Calculated properties

MgZn2O3 (space group No. 36), Cmc21 order with 56% unlike pairs / rigid-ion Morse (force field) / ΔE relative to the Cmc21 ordered structure (33% unlike pairs): -0.322 meV atom⁻¹